formula  case  theory  metastable E(0/1+) - E_VBM [eV]  metastable acceptor ionization energy (1−/0) [eV]
m-HfO2  Cu interstitial  PBE0  5.40  5.10